Calculated properties

Task: estimate the PBEsol (partly with r2SCAN force constants) + Boltzmann transport (3- and 4-phonon and isotope scattering) result for InP (300 K, relaxation-time approximation).
Answer: MFP below which phonons contribute 10% of the lattice thermal conductivity 53 nm, MFP below which phonons contribute 50% of the lattice thermal conductivity 610 nm and MFP below which phonons contribute 90% of the lattice thermal conductivity 3900 nm